Simulation summary

Q: What does DD-PBE0 on HSE06 geometries give for a pair made of a P substitutional on Si and a vacant O site in zircon-type ZrSiO4 (charge 0, spin 1/2, about Cs symmetry, nucleus: Si with 4 O at 1.62 to 1.63 Å, 7.3 Å from the atom with the most spin) (remark: the isotropic part lacks core polarization)?
A: The ²⁹Si Fermi contact term is -6.85 MHz and the ²⁹Si anisotropic hyperfine parameter b (with A∥ = a + 2b) is -0.44 MHz.

Q: What does PBE0-D3(BJ) on r2SCAN+rVV10 geometries give for the reaction Si-O + CH3OH → Si-OCH3 + H-O of one molecule with one Si-O bond in amorphous silicon oxycarbide with 9% C and no H (modelled as Si42C10O64) (at one 1.68 Å bond picked for a low product, with the attacked Si bonded to 3 O and 1 C, and the leaving O to 2 Si at an angle of 125° to the bond) (remark: the same calculation in r2SCAN+rVV10 missed its lab check on reaction energies; the glass is a bond-switching model)?
A: The reaction energy ΔE referenced to the isolated molecule and the bare glass, negative if favorable is -1.84 eV.

Task: estimate the r2SCAN-D4//ωB97X-D3(BJ) result for the gas-phase ion-pair formation e⁻ + V(NtBu)F3 → V(NtBu)F2⁺ + F⁻ + e⁻ (remark: not checked against measurements).
Answer: 0 K thermochemical threshold energy 10.47 eV

Task: estimate the detailed balance with unit sticking on rev-vdW-DF2 result for Al(C2H5)2(CH3O) adsorbed on Al-terminated D023-ZrAl3(110) (remark: this method missed its lab check on binding energies; some starts fell apart, so it may be short-lived).
Answer: log10(k_des/s⁻¹) at 200 °C -2.6, log10(k_des/s⁻¹) at 300 °C 1.1 and log10(k_des/s⁻¹) at 400 °C 3.7

Task: estimate the r2SCAN ΔSCF on r2SCAN+rVV10 geometries result for a Ta atom (bonded to 5 F, and to N of the surface) of intact adsorbed TaF5 on bare, unpassivated (100) TiN (0.86 nm⁻² coverage) (remark: its lab check passed, but had no case like this; its calibration, in a metal, may not carry over; less sure for a transition metal in a compound).
Answer: BE(Ta 4f7/2) relative to the Fermi edge with single-line experimental calibration 25.75 eV

Q: What does LAK on r2SCAN geometries give for an O atom (bonded to 3 Ga; 2.67 Å from the defect) at an O vacancy with one H 3.0 Å away (charge -1; as H on metal; the missing O was bonded to 3 Ga; the metals nearest to the vacant site are Ga at 1.5 Å, Ga at 1.8 Å, Ga at 2.3 Å, Ga at 3.2 Å and Ga at 3.5 Å) in Ga2O3 in the amorphous state (remark: such values missed their lab check; a learned potential made the glass; metals trap two of the electrons)?
A: The ¹⁷O quadrupole coupling constant (C_Q) is 6.24 MHz.

Task: estimate the ωB97M-V//ωB97X-D3(BJ) result for the gas-phase reaction Al(CH3)2Cl + CH3SH → Al(CH3S)(CH3)2 + HCl.
Answer: enthalpy of reaction at 298 K 62.3 kJ/mol, ΔG of reaction at 100 °C and 1 bar 69.5 kJ/mol, ΔG of reaction at 200 °C and 1 bar 71.7 kJ/mol, ΔG of reaction at 300 °C and 1 bar 73.9 kJ/mol and ΔG of reaction at 400 °C and 1 bar 76.1 kJ/mol

Q: What does BEEF-vdW on rev-vdW-DF2 geometries give for an ordered monolayer of the carboxylic acid C19H38O2 (R-COOH → RCOO* + ½ H2, R = octadecyl) on bare WC(0001), ending in W (molecular coverage 3.9 nm⁻², 2 per periodic cell) (remark: not checked against measurements; a carboxylate has bent over, and binds through its carbon too)?
A: The energy of reaction per attached molecule starting from the unfunctionalised substrate and the gas (negative if downhill) is -2.74 eV.

Q: What does ωB97M-V/SMD//B3LYP-D4 give for aqueous cleavage of the Si-C bond of SiF3-CH2SiH3 (a cluster model of SiC or SiCO) by two HF molecules (1 M pre-complexed etchant, +3 explicit H2O, associative route) (remark: this method missed its lab check)?
A: The free energy of the pre-reaction complex with respect to the isolated reactants at 25 °C is 28.3 kJ/mol, the free energy of TS1 (Si–F formation with H transfer) relative to the isolated reactants at 25 °C is 42.6 kJ/mol, the G_rel of the intermediate (adduct, 25 °C, separated reactants as reference) is 29.1 kJ/mol, the ΔG of TS2 relative to the separated reactants (Si–F formation, Si–C cleavage and H transfer, 25 °C) is 139.9 kJ/mol and the Gibbs free energy of the product complex relative to the separated reactants at 25 °C is -84.7 kJ/mol.

Q: What does r2SCAN+rVV10 on r2SCAN geometries give for an added In atom in a-CaMgSi2O6 (q = +2 e, Fermi level in mid-gap, arithmetic mean over the global-minimum sites of the cells) (remark: not checked against measurements; a learned potential made the glass)?
A: The solution energy relative to bulk In is 1.19 eV and the insertion energy relative to an isolated In atom is -1.46 eV.

Q: What does r2SCAN-D4/SMD//B3LYP-D4 give for NH3-assisted aqueous H2O2 oxidation of Si-H in the SiH2(SiH3)-H model cluster of silicon (multi-step oxidation pathway, 3 extra explicit waters, 1 mol L⁻¹ pre-associated etchant) (remark: this method missed its lab check; the change with temperature is unreliable)?
A: The per-bond log10 TST rate (rate in s⁻¹) for 1 M preassociated etchant at T = 80 °C is 1.6.

Task: estimate the r2SCAN+rVV10 result for the reaction Ta(NMe2)5 → Ta(NMe2)4* + NMe2* (dissociative adsorption) on Pt(111) clean surface (cell cross-section 1.07 nm² parallel to the surface) (remark: not checked against measurements; a structure isn't fully relaxed; its electronic state is in doubt).
Answer: reaction energy relative to the separated reactants, product at the best site found -3.25 eV

Q: What does r2SCAN on HSE06 geometries give for a pair made of a Mg substitutional on Hf and a S substitutional on O in baddeleyite-type HfO2 (charge +1, spin 1/2, on the O site with 3 Hf at a mean 2.08 Å, about C1 symmetry, nucleus: Hf with 7 O at 2.02 to 2.25 Å and 1 S at 3.15 Å, 3.15 Å from the atom with the most spin) (remark: this charge is never the stable one)?
A: The spin density integrated over the atom's Voronoi cell is 0.003 electrons.

Task: estimate the RPBE ΔSCF on r2SCAN+rVV10 geometries result for a surface W atom (bonded to 10 W, and to N of the adsorbate; 0.1 Å above the adsorbate-free surface's top heavy atom; one of 2 alike) beside the adsorbed product of the step NMe2* → MeN=CH2* + H* (earlier: NMe2 is adsorbed alone) on clean W(110) surface (0.88 nm⁻² coverage) (remark: its lab check passed, but had no case like this; the product may have lower forms).
Answer: BE(W 4f7/2) relative to the Fermi edge with single-line experimental calibration 31.28 eV and ΔEB(W 4f7/2) relative to the substrate line -0.11 eV

Task: estimate the r2SCAN+rVV10 result for lone cadmium atom on a free-standing one-layer 1H-MoTe2 membrane with one vacant Te column (two Te atoms missing) (at the first-order saddle point of the penetration path).
Answer: distance from the sheet's mid-plane 1.33 Å, Bader partial charge of cadmium 0.17 e, m_Hirshfeld(Cd) 0.06 μ_B, N↑ − N↓ 2 μ_B, d_min(Cd–Mo) 2.76 Å and distortion energy of the sheet 2.41 eV

Task: estimate the r2SCAN+rVV10 result for a surface Cu atom (bonded to O; 3.2 Å below the adsorbate-free surface's top heavy atom; one of 6 alike) beside reacted AlMe3 (split into CH3Al (on O), CH3 (on O) and CH3CuO (with CuO from the slab, with no bond to the surface)) on bare, unpassivated (111) Cu2O (0.81 nm⁻² coverage) (remark: another termination may be more stable; the surface is metastable, as it has a lower form; includes a rearrangement of the slab; other products may be lower).
Answer: internuclear distance of the copper-oxygen bond 1.95 Å

Task: estimate the BEEF-vdW on rev-vdW-DF2 geometries result for an ordered monolayer of the sulfonic acid C4H10O3S (R-SO3H → RSO3* + H*, R = butyl, H* on a surface anion) on pristine (110) surface of rutile TiO2 (molecular coverage 5.23 nm⁻², 2 per periodic cell) (remark: this kind of calculation missed its lab check; sensitive to the slab's thickness; such changes were mostly too negative; not every molecule is bonded to the surface; protons moved, so the layer isn't quite the equation's product).
Answer: coating-induced vacuum level shift without band bending -1.20 eV

Task: estimate the DFT (r2SCAN) result for O on Si's site at the Lomer edge dislocation in Si (Fd-3m, no. 227) (Burgers vector 1/2⟨110⟩, line along ⟨110⟩, glide plane (001), core structure: 5/7 ring, one defect per 15.4 Å of line) (remark: the crystal between the cell's cores is strongly sheared).
Answer: distance between O and its closest neighboring atom at the core, charge 0 1.69 Å, Loewdin partial charge of the oxygen atom at the dislocation core, for overall defect charge 0 -0.78 e, distance r from the core center, most stable site, charge state 0 2.0 Å and ΔV/V (Voronoi) of its most favorable site in the clean core (q = 0) -7.1 %

Q: What does DFT (r2SCAN) give for a Si dangling bond (backed by three Si, a centre of the Pb family) near the interface of SiO2 on Si0.75Ge0.25(110) strained to the silicon lattice (0.7 Å into the Si0.75Ge0.25 from interface 2, total charge 0, reaction: Si-H + HF → Si-F + H2) (remark: one path at one site in one model; an end point may not be fully relaxed; the products have a lower arrangement; not checked against measurements)?
A: The energy of the transition state relative to the final state is 1.22 eV and the reaction energy is 0.09 eV.

Q: What does optB88-vdW//rev-vdW-DF2 give for CHCCHCHC* → CHCCH* + CHC* on the N-terminated ε-TaN(10-11) surface (remark: the same calculation in rev-vdW-DF2 missed its lab check; the barrier may be far too high, as the path may not begin at the reactant's lowest pose)?
A: The ETS − EIS, with the adsorbed reactant as initial state is 1.03 eV.

Q: What does LAK on r2SCAN geometries give for an O atom (bonded to 1 Ga and 2 Zn; to 1 Ga and 3 Zn without the defect; 3.54 Å from the defect) at an O vacancy (charge +2; the missing O was bonded to 4 Zn; nearest metals Zn at 1.6 Å, Zn at 1.9 Å, Zn at 2.2 Å, Zn at 2.5 Å and Zn at 3.1 Å) in amorphous oxide of Ga and Zn in the atomic ratio 1:5 (remark: such values missed their lab check; a learned potential made the glass; includes a lasting rearrangement of the glass)?
A: The ¹⁷O quadrupole coupling constant (C_Q) is 3.64 MHz.

Q: What does RPBE give for an O vacancy near the interface of SiO2 on the polar faces of 4H-SiC (5.6 Å into the amorphous SiO2 from interface 2, the C face, (000-1), of 4H-SiC against SiO2, total charge 0, reaction: Si-Si + H2 → Si-H + H-Si) (remark: one path at one site in one model; not checked against measurements)?
A: The initial-state energy on the reaction path, measured from the bare neutral site and isolated H2 is 0.20 eV, the relative energy of the transition state (zero: separated neutral site and H2 gas molecule) is 2.85 eV and the final-state energy, EFS, with the bare neutral site and H2 in the gas phase as the energy zero is 0.20 eV.

Q: What does DFT (r2SCAN) give for an added Ge atom in a-SiOCN (11% H) (net charge 0, mean of per-cell minimum-energy sites) (remark: not checked against measurements; the glass is a bond-switching model)?
A: The solution energy relative to bulk Ge is 1.48 eV and the insertion energy relative to an isolated Ge atom is -2.40 eV.

Task: estimate the hybrid DFT (HSE06) result for a Ta substitutional on Hf in HfZrO4 (Pc, no. 7) (polar orthorhombic phase, Hf and Zr in alternate (001) planes, charge 0, spin 1/2, about C1 symmetry, nucleus: Zr with 7 O at 2.04 to 2.26 Å, 3.92 Å from the atom with the most spin).
Answer: spin density integrated over the atom's Voronoi cell 0.009 electrons, s-orbital spin population in the atom's PAW sphere 0.002 electrons and d-orbital spin population in the atom's PAW sphere 0.007 electrons